DFT results

| Formula | Symmetry | Case | Method | Remark | Result |
|---|---|---|---|---|---|
| tetragonal ordered Hg0.5Zn0.5Te | P-4m2 | under biaxial strain of +3% in the (001) plane | GW (G0W0@r2SCAN) | - | calculated lowest direct bandgap 0.781 eV |
| trigonal Ga6AsSb5 | P3m1 | - | PBEsol | - | lattice parameter along the a axis 4.275 Å; length of lattice vector c 20.89 Å; ρ_calc 5.535 g/cm3; average nearest-neighbour interatomic distance 2.594 Å |
| tetragonal YBi2O4Br | P4/mmm | - | PBEsol | doubtful | κL along the c axis at 300 K 1.511 W/m·K |
| In5Ge | Cmmm | on the lattice of In5Sn | PBEsol | - | calculated energy band gap 0.00 eV |